Compound; Case; Functional; Remark; net number of Mo atoms deposited per unit area per cycle at 100 °C [atoms/nm²]
thermal ALD of Mo on Mo(110) from MoF5, then HCHO; doses: 10 Pa for 2 s then 100 Pa for 10 s, with 5 s purges; a mean-field microkinetic model on rev-vdW-DF2 (worse than guessing on published processes); "this model missed its lab check; saturation is unsure, as dense layers rebuild the surface; no growth of Mo, with solid C favoured; that may be false, as this functional puts deposition too far uphill; the outcome rests on a by-product's vapour pressure, which is very unsure"; 0.00